Computed values

With r2SCAN, we obtain for Ag$_{4}$Hg$_{4}$V$_{3}$O$_{12}$(PO$_{4}$) (C2) a magnetic moment of 0.0 μB per atom.
With r²SCAN+rVV10, we obtain for Y$_{4}$Bi$_{3}$Sb (Pm$\bar{3}$m) a volume of 31 Å³ per atom.
Calculations on Er$_{4}$Co$_{2}$NiSi$_{3}$I (P$\bar{6}$m2) with r2SCAN yield a shear modulus G of 30 GPa and a Young's modulus E of 81 GPa.
With r²SCANh, we obtain for PbLu15W7TcO48 (P1) a calculated energy gap of 1.5 eV.
Calculations on GaHfTe (P4/nmm) with PBEsol yield a shear modulus G of 63 GPa and a Young's modulus E of 157 GPa.
Calculations on CsTlMgSnO$_{4}$ (R3c) with r2SCAN yield an E$_{form}$ of -1.8 eV/atom.
With r²SCAN+rVV10, we obtain for Nb$_{5}$Pb$_{2}$Te$_{2}$ (Cmmm) an average surface energy γ$_{avg}$ of the Wulff particle of 0.68 J m⁻², a proportion of the equilibrium particle surface occupied by the dominant facet type of 59 %, a flatness of the Wulff polyhedron of 3.25, an elongation of the equilibrium crystal shape of 1, a Wulff shape sphericity Ψ of 0.74 and an energy of formation of a 5 nm nanocrystal of 0.022 eV/atom.
Calculations on Ti6NiPd (Pm-3) with r2SCAN yield a bulk modulus K of 138 GPa.
With HSE06, we obtain for ZnGa$_{2}$SiN$_{4}$ (Pmn2$_{1}$) a calculated E$_{g}$ (direct) of 4.18 eV and a calculated SOC-corrected band gap of 4.13 eV.
Calculations on Ag$_{3}$VS$_{4}$ (P$\bar{4}$3n) with r²SCAN+rVV10 yield a lowest antisite pair formation energy of 2.56 eV.
With r²SCAN+U, we obtain for MnScAlO$_{4}$ (Pnma) an overpotential for water oxidation to O₂ of 0.57 V, a ΔG(OH* → O*) of 1.80 eV, an OH adsorption free energy of 0.55 eV and an unsigned offset of the step free energy ΔG(OH → O) from 1.6 eV of 0.20 eV.
Calculations on Co$_{2}$NiPt$_{4}$Au$_{2}$ (C2/m) with r2SCAN yield a bulk modulus K of 191 GPa.
With PBEsol, we obtain for TiCrCo2Si2 (Pmn21) a bulk modulus K of 200 GPa.
Calculations on ordered Li$_{2}$Rh$_{2}$Pd$_{4}$Ge$_{1.5}$Si$_{1.5}$ (C2/m) with r²SCAN+rVV10 yield a D$_{calc}$ of 8.93 g/cm^3, a formation energy ΔE$_{cp}$ relative to the most competing phases of 39 meV atom⁻¹, an E$_{coh}$ per atom of 4.83 eV/atom and a DOS at the Fermi level of 0.30 per eV per atom.
Calculations on Nb$_{3}$Pd$_{2}$Pt$_{6}$Au (C2/m) with r2SCAN yield a volume of 16 Å³ per atom.
Calculations on Sr5Rh16O32 (P2/m) with r2SCAN yield a shear modulus G of 49 GPa and a Young's modulus E of 128 GPa.
With r2SCAN, we obtain for a (211)-oriented ordered Ba$_{0.5}$Sr$_{0.5}$TiO$_{3}$ surface (Fm$\bar{3}$m) an ionization potential (IP) of 6.4 eV.
Calculations on a (01$\bar{1}$1)-oriented CaMgSnTe$_{3}$ surface (P3m1) with r²SCAN+rVV10 yield a γ$_{surf}$ of 0.5 J m⁻².
Calculations on Ga$_{32}$As$_{8}$P$_{23}$N (P$\bar{4}$2m) with r²SCANh yield a magnetic moment of 0.0 μB per atom.
With LAK, we obtain for Ca2Zr3O8 (P-1) a volume of 14 Å³ per atom.
With r2SCAN, we obtain for Li$_{4}$NiHfO$_{6}$ (C2) a magnetic moment of 0.0 μB per atom.
Calculations on Na2HfO3 (C2/m) with r2SCAN yield a high-frequency dielectric constant ε$_{∞}$ (r2SCAN) of 3.26.
With r2SCAN, we obtain for Pb$_{2}$ZnSeF$_{4}$ (Imm2) a high-frequency dielectric constant ε$_{∞}$ (r2SCAN) of 4.10.
Calculations on Li$_{4}$Ta$_{7}$PoO$_{22}$ (R$\bar{3}$) with r²SCANh yield a calculated E$_{g}$ (direct) of 1.84 eV, a calculated SOC-corrected band gap of 1.62 eV, a D$_{calc}$ of 7.44 g/cm^3 and a formation energy ΔE$_{cp}$ relative to the most competing phases of 50 meV atom⁻¹.